Task: estimate the TM result for a neutral vacancy on the indium sublattice (VIn) (site 4 of 4) in In4Ga3As6Sb (R3m) (42-atom simulation cell, with respect to the elemental phases) (remark: doubtful: it includes the strain energy of another functional's geometry).
Answer: formation enthalpy 2.94 eV

Q: What does HSE06 give for a neutral palladium-on-lanthanum antisite defect (PdLa) in La3IrPd2Sn3 (P-62m) (27-atom simulation cell, with respect to the elemental phases) (remark: doubtful: it includes the strain energy of another functional's geometry)?
A: The formation enthalpy is 2.89 eV.

Q: What does r2SCAN+D3(BJ) give for a neutral vacancy on the cadmium sublattice (VCd) (site 5 of 7) in Cd7ZnSe5Te3 (P3m1) (48-atom simulation cell, with respect to the elemental phases) (remark: doubtful: it includes the strain energy of another functional's geometry)?
A: The formation enthalpy is 3.35 eV.

Task: estimate the HSE06 result for a neutral titanium-on-bismuth antisite defect (TiBi) in Ti4GeC2Bi (P-6m2) (32-atom simulation cell, with respect to the elemental phases) (remark: doubtful: it includes the strain energy of another functional's geometry).
Answer: formation enthalpy -0.55 eV

Task: estimate the r2SCAN result for a neutral mercury-on-arsenic antisite defect (HgAs) in Hg2SnGeAs4 (I-4) (32-atom simulation cell, with respect to the elemental phases).
Answer: formation enthalpy 1.04 eV

Task: estimate the LDA result for a neutral selenium interstitial (Se_i) in CaMg5Se6 (C2/m) (36-atom simulation cell, with respect to the elemental phases) (remark: doubtful: it includes the strain energy of another functional's geometry).
Answer: formation enthalpy 1.68 eV

Task: estimate the PET-OMat-S (machine-learned potential) result for a neutral Se interstitial in Y6GeP2Se3 (P-1) (36-atom cell, from the pure elements).
Answer: formation enthalpy 2.27 eV

Task: estimate the HSE06 result for a neutral vacancy on the tin sublattice (VSn) in Hf6RhSn2 (P-62m) (27-atom simulation cell, with respect to the elemental phases) (remark: doubtful: it includes the strain energy of another functional's geometry).
Answer: formation enthalpy 3.49 eV

Task: estimate the PET-OMAD-S (machine-learned potential) result for a neutral vacancy on the tin sublattice (VSn) in HfSnS2 (R-3m) (36-atom simulation cell, with respect to the elemental phases).
Answer: formation enthalpy 0.19 eV

Q: What does MACE-MPA-0 (machine-learned potential) give for a neutral vacancy on the copper sublattice (VCu) (site 1 of 4) in Cu6InSi (Pmm2) (32-atom simulation cell, with respect to the elemental phases)?
A: The formation enthalpy is 0.60 eV.

Q: What does HSE06 give for a neutral Ir-on-Al antisite (next to 8 Rh) in IrRh2Al3 (P4/mmm) (24-atom cell, from the pure elements) (remark: doubtful: it includes the strain energy of another functional's geometry)?
A: The formation enthalpy is 4.19 eV.

Q: What does r2SCAN give for a neutral vanadium-on-tantalum antisite defect (site 2 of 2) in TiTa2VC3 (R3m) (28-atom simulation cell, with respect to the elemental phases)?
A: The formation enthalpy is 0.44 eV.